r²SCAN run on AuPd3Y2Si4 in P-4m2, tetragonal finished: ε′(633 nm) = -3.3, imaginary part of the dielectric function at 633 nm = 12
r²SCAN run on HfLiSbS4 in Imma, orthorhombic finished: conduction-band effective mass = 0.67 m_e
r²SCAN run on Mg2SrBa in P4/mmm, tetragonal finished: C11 = 38.5 GPa, C12 = 2.7 GPa, C13 = 14.0 GPa, C33 = 25.3 GPa, C44 = 19.0 GPa, C66 = 5.2 GPa
r2SCAN+SOC run on PbCaNa2Cl6 in R3, rhombohedral finished: r2SCAN E_g w/ SOC = 4.03 eV
r²SCAN run on BaSr2OsO6(O2) in P2/m finished: mean Bader basin volume V_Bader of Ba = 23.0 Å3, mean Bader basin volume V_Bader of Sr = 15.5 Å3, mean Bader basin volume V_Bader of Os = 8.7 Å3, mean Bader basin volume V_Bader of O = 12.9 Å3
r²SCAN run on Ca2ScO3 in Immm finished: computed energy gap = 0.0 eV
r²SCAN run on PtPd6Ti in P4/mmm, tetragonal finished: ε_2 at 0.5 eV excluding the intraband (Drude) term = 99, ε_2 at 0.75 eV excluding the intraband (Drude) term = 59, ε_2 at 1 eV excluding the intraband (Drude) term = 42, ε_2 at 1.25 eV excluding the intraband (Drude) term = 40, ε_2 at 1.5 eV excluding the intraband (Drude) term = 56, ε_2 at 2 eV excluding the intraband (Drude) term = 32
r²SCAN run on Pu3F8 in Pm-3m finished: magnetization = 0.99 T, spin polarisation at the Fermi level = 100 %